Crystal  Space group  Method  G [GPa]  Young's modulus [GPa]
NbFeSi  Pnma  r2SCAN  106  267
Ag<sub>2</sub>ZnI<sub>4</sub>  I-4  r2SCAN  6.8  17.9
A15 Nb3Os  Pm-3n  r2SCAN  95  252
ordered Ta<sub>0.25</sub>Nb<sub>0.75</sub>C  Cmmm  r2SCAN  219  535